Calculated properties

When the gas-phase dissociative ionization e⁻ + GeH2MeCl → GeH2Cl + CH3⁺ + 2 e⁻ is calculated with B2GP-PLYP-D3(BJ)//ωB97X-D3(BJ) (remark: not checked against measurements), the thermochemical threshold energy at 0 K is 13.13 eV.
We ran ωB97M-V//ωB97X-D3(BJ) on the gas-phase dissociative ionization e⁻ + SnMeBr2 → SnMeBr + Br⁺ + 2 e⁻ (remark: not checked against measurements) and found that its thermochemical threshold energy at 0 K is 13.64 eV.
When the gas-phase electron-impact dissociative ionization e + FeF₂(CO)₃ → FeF₂(CO)₂⁺ + CO + 2e is calculated with r2SCAN-D4//ωB97X-D3(BJ) (remark: not checked against measurements; a ground state's spin is unsure), the thermochemical threshold energy at 0 K is 9.22 eV.
We ran CCSD(T)//ωB97X-D3(BJ) on the gas-phase dissociative electron attachment e⁻ + HfI(NMe2) → Hf(NMe2) + I⁻ (remark: not checked against measurements) and found that its thermochemical threshold energy at 0 K is 0.75 eV.